First-principles data

When talc-1A (Mg₃Si₄O₁₂H₂) is calculated with r²SCAN+rVV10, the E_exf is 15.6 meV Å⁻², the isolated-layer ionization energy IE (work function if metallic) is 8.47 eV, the net magnetic moment per unit area of a freestanding monolayer is 0 μB per nm², the calculated smallest direct bandgap minus fundamental bandgap of an isolated layer is 0.00 eV and the calculated band gap shift of the free-standing single layer relative to the bulk is 0.20 eV.
When LuOBr (P4/nmm) is calculated with optB86b-vdW, the E_exf is 19.5 meV Å⁻².
We ran r²SCAN+rVV10 on HfOSe (R-3m) and found that its E_exf is 19.9 meV Å⁻².
When TlOBr (Pmmn) (orbitals: Br O Tl) is calculated with r²SCAN+rVV10, the E_exf is 14.2 meV Å⁻², the proportion of bromine s states at the top of the valence band of a free-standing single layer is 0.0 %, the Br p-orbital character of the VBM in the freestanding monolayer is 8 %, the proportion of oxygen s states at the top of the valence band of a free-standing single layer is 0.0 %, the O p-orbital character of the VBM in the freestanding monolayer is 86 % and the proportion of thallium s states at the top of the valence band of a free-standing single layer is 0.0 %.
We ran r²SCAN+rVV10 on LiBO₂ (Aem2) and found that its E_exf is 22.6 meV Å⁻².
When NbNBr (Pmmn) is calculated with r²SCAN+rVV10, the E_exf is 16.2 meV Å⁻².
We ran r²SCAN+rVV10 on IrTh₂Cl₂ (P-3m1) and found that its E_exf is 14.5 meV Å⁻².
When YBiPoSe2 (R3m) is calculated with optB86b-vdW, the E_exf is 31.9 meV Å⁻².